Calculated properties

[PBEsol against the same structure relaxed again] LiAlO2 (Pnma), compare: structure: energy in PBEsol above the lower structure in its try's report = 43 meV per atom